## intermetallic RuIr7 [Fm-3m]
hybrid DFT (HSE06) results
DOS within ~0.2 eV of EF: 0.734 states/eV per atom

## rock-salt CrC
DFT (r2SCAN) results
DOS within ~0.2 eV of EF: 0.520 states/eV per atom
average electron speed at the Fermi level: 2.520 10⁵ m/s
spin polarization near EF: 75.36 %
max. atomic spin moment ms: 2.026 μ_B